Computed values

r2SCAN predicts that a Ga atom (neighbours O at 1.83, 1.85, 1.86 and 1.87 Å; nearest metal Zn at 2.88 Å; 3.97 Å from the defect) at interstitial H (charge +1; as a hydroxyl; nearest metals In at 2.6 Å, Ga at 2.7 Å, Zn at 2.7 Å, Zn at 2.8 Å and Ga at 3.0 Å) in amorphous InGaZnO4 (remark: such values missed their lab check; a learned potential made the glass) has a ⁷¹Ga quadrupole coupling constant (C_Q) of -11.7 MHz and an asymmetry parameter η of the electric field gradient tensor of 0.48.